Calculated properties

Ti3SiN4 in Pm-3m, No. 221, Ti 2p core-level photoemission, reference: titanium, in space group 194; r2SCAN meta-GGA; XPS binding energy referenced to E_F: 454.67 eV; XPS chemical shift: 0.87 eV; initial-state shift: 1.07 eV; final-state relaxation component of ΔBE: -0.20 eV
CoMo3B3 in Cmcm, No. 63, Co 2p core-level photoemission, reference: CoTe2, in space group 164; r2SCAN meta-GGA; XPS binding energy referenced to E_F: 778.39 eV; XPS chemical shift: 0.33 eV; initial-state shift: 0.52 eV; final-state relaxation component of ΔBE: -0.19 eV
D03 Ta3W in Fm-3m, W 4f7/2 core level; HSE06 hybrid DFT; XPS binding energy referenced to E_F: 30.19 eV
Ga2MgSc2 in P4/mbm, No. 127, Sc 2p3/2 core-level photoemission; HSE06 hybrid DFT; XPS binding energy referenced to E_F: 398.21 eV
Y2B3C2 in Cmmm, No. 65, C 1s core-level photoemission, reference: graphite, in space group 194; r2SCAN meta-GGA; XPS binding energy referenced to E_F: 282.19 eV; XPS chemical shift: -2.21 eV; initial-state shift: -1.24 eV; final-state relaxation component of ΔBE: -0.97 eV
Zn3Ca5 in I4/mcm, No. 140, Ca 2p core-level photoemission, reference: calcium, in space group 225; r2SCAN meta-GGA; XPS binding energy referenced to E_F: 345.77 eV; XPS chemical shift: -0.43 eV; initial-state shift: -0.51 eV; final-state relaxation component of ΔBE: 0.07 eV
L10 AuCu, Cu 2p core-level photoemission, reference: copper, in space group 225; r2SCAN meta-GGA; XPS binding energy referenced to E_F: 932.43 eV; XPS chemical shift: -0.27 eV; initial-state shift: -0.53 eV; final-state relaxation component of ΔBE: 0.26 eV
BiY2O2 in I4/mmm, No. 139, Bi 4f core-level photoemission, reference: bismuth, in space group 166; r2SCAN meta-GGA; XPS binding energy referenced to E_F: 156.04 eV; XPS chemical shift: -0.96 eV; initial-state shift: -0.62 eV; final-state relaxation component of ΔBE: -0.34 eV
Sb4Te3 in R-3m, Sb 3d core level, reference: antimony, in space group 166; r2SCAN meta-GGA; XPS binding energy referenced to E_F: 528.52 eV; XPS chemical shift: 0.32 eV; initial-state shift: 0.22 eV; final-state relaxation component of ΔBE: 0.10 eV
Al9Ir2 in P2_1/c, No. 14, Ir 4f7/2 core-level photoemission; HSE06 hybrid DFT; XPS binding energy referenced to E_F: 60.04 eV
L12 Al3Sc in Pm-3m, No. 221, Al 2p3/2 core-level photoemission; HSE06 hybrid DFT; XPS binding energy referenced to E_F: 72.69 eV
K2Ni2Se5 in C2/c, Ni 2p core level, reference: NiAl, in space group 221; r2SCAN meta-GGA; XPS binding energy referenced to E_F: 852.59 eV; XPS chemical shift: -0.21 eV; initial-state shift: 0.21 eV; final-state relaxation component of ΔBE: -0.42 eV
InCa2N in Cmcm, No. 63, N 1s core-level photoemission, reference: TiN, in space group 225; r2SCAN meta-GGA; XPS binding energy referenced to E_F: 394.18 eV; XPS chemical shift: -2.99 eV; initial-state shift: -2.94 eV; final-state relaxation component of ΔBE: -0.05 eV
Zr2AsPS2 in Imm2, Zr 3d core level, reference: zirconium, in space group 194; r2SCAN meta-GGA; XPS binding energy referenced to E_F: 179.72 eV; XPS chemical shift: 0.92 eV; initial-state shift: 0.56 eV; final-state relaxation component of ΔBE: 0.36 eV
Co2CaP2 in I4/mmm, No. 139, Ca 2p core-level photoemission, reference: calcium, in space group 225; r2SCAN meta-GGA; XPS binding energy referenced to E_F: 344.89 eV; XPS chemical shift: -1.31 eV; initial-state shift: -1.92 eV; final-state relaxation component of ΔBE: 0.61 eV
Rh12Y2Si7 in P-3, No. 147, Rh 3d core-level photoemission, reference: rhodium, in space group 225; r2SCAN meta-GGA; XPS binding energy referenced to E_F: 307.13 eV; XPS chemical shift: -0.07 eV; initial-state shift: -0.45 eV; final-state relaxation component of ΔBE: 0.37 eV
hexagonal TiB2, Ti 2p core-level photoemission, reference: titanium, in space group 194; r2SCAN meta-GGA; XPS binding energy referenced to E_F: 454.32 eV; XPS chemical shift: 0.52 eV; initial-state shift: 0.18 eV; final-state relaxation component of ΔBE: 0.34 eV
fct PtCo, Co 2p core-level photoemission, reference: CoTe2, in space group 164; r2SCAN meta-GGA; XPS binding energy referenced to E_F: 778.25 eV; XPS chemical shift: 0.19 eV; initial-state shift: 0.92 eV; final-state relaxation component of ΔBE: -0.73 eV
Sn2Mn in I4/mcm, No. 140, Mn 2p core-level photoemission, reference: ferromagnetic MnP, in space group 62; r2SCAN meta-GGA; XPS binding energy referenced to E_F: 638.47 eV; XPS chemical shift: -0.23 eV; initial-state shift: -0.50 eV; final-state relaxation component of ΔBE: 0.27 eV
Sn2Ru in I4/mcm, No. 140, Sn 3d core-level photoemission, reference: white tin, in space group 141; r2SCAN meta-GGA; XPS binding energy referenced to E_F: 484.86 eV; XPS chemical shift: -0.04 eV; initial-state shift: -0.22 eV; final-state relaxation component of ΔBE: 0.18 eV
Pt3Rh3B2 in Cmcm, No. 63, B 1s core-level photoemission, reference: ZrB2, in space group 191; r2SCAN meta-GGA; XPS binding energy referenced to E_F: 188.49 eV; XPS chemical shift: 0.59 eV; initial-state shift: 0.80 eV; final-state relaxation component of ΔBE: -0.21 eV
GaZn2Rh4Ge in P4/mmm, No. 123, Zn 2p core-level photoemission, reference: zinc, in space group 194; r2SCAN meta-GGA; XPS binding energy referenced to E_F: 1021.56 eV; XPS chemical shift: -0.24 eV; initial-state shift: -0.54 eV; final-state relaxation component of ΔBE: 0.30 eV
AlTa4C3 MAX phase, Ta 4f core-level photoemission, reference: tantalum, in space group 229; r2SCAN meta-GGA; XPS binding energy referenced to E_F: 23.41 eV; XPS chemical shift: 1.81 eV; initial-state shift: 1.67 eV; final-state relaxation component of ΔBE: 0.14 eV
Ni3P in I-4, Ni 2p core level, reference: NiAl, in space group 221; r2SCAN meta-GGA; XPS binding energy referenced to E_F: 852.54 eV; XPS chemical shift: -0.26 eV; initial-state shift: -0.09 eV; final-state relaxation component of ΔBE: -0.17 eV
C54 TiSi2 in Fddd, No. 70, Ti 2p3/2 core-level photoemission; HSE06 hybrid DFT; XPS binding energy referenced to E_F: 453.42 eV
3R-NbSe2 in R3m, Nb 3d core level, reference: niobium, in space group 229; r2SCAN meta-GGA; XPS binding energy referenced to E_F: 203.38 eV; XPS chemical shift: 1.08 eV; initial-state shift: 1.36 eV; final-state relaxation component of ΔBE: -0.29 eV
Sn5La2 in Cmmm, No. 65, Sn 3d core-level photoemission, reference: white tin, in space group 141; r2SCAN meta-GGA; XPS binding energy referenced to E_F: 484.76 eV; XPS chemical shift: -0.14 eV; initial-state shift: -0.16 eV; final-state relaxation component of ΔBE: 0.02 eV
AlTi3C4 in Pm-3m, No. 221, Al 2p core-level photoemission, reference: aluminium, in space group 225; r2SCAN meta-GGA; XPS binding energy referenced to E_F: 72.25 eV; XPS chemical shift: -0.45 eV; initial-state shift: -1.16 eV; final-state relaxation component of ΔBE: 0.71 eV
L1₁-ordered CuPt, Pt 4f core-level photoemission, reference: platinum, in space group 225; r2SCAN meta-GGA; XPS binding energy referenced to E_F: 71.30 eV; XPS chemical shift: 0.23 eV; initial-state shift: -0.08 eV; final-state relaxation component of ΔBE: 0.30 eV
B35 SnCo, Sn 3d core-level photoemission, reference: white tin, in space group 141; r2SCAN meta-GGA; XPS binding energy referenced to E_F: 485.14 eV; XPS chemical shift: 0.24 eV; initial-state shift: 0.10 eV; final-state relaxation component of ΔBE: 0.14 eV
Cu2ZrIn in Fm-3m, Cu 2p core level, reference: copper, in space group 225; r2SCAN meta-GGA; XPS binding energy referenced to E_F: 933.58 eV; XPS chemical shift: 0.88 eV; initial-state shift: 0.84 eV; final-state relaxation component of ΔBE: 0.03 eV
SnPd in Pnma, No. 62, Sn 3d5/2 core-level photoemission; HSE06 hybrid DFT; XPS binding energy referenced to E_F: 482.49 eV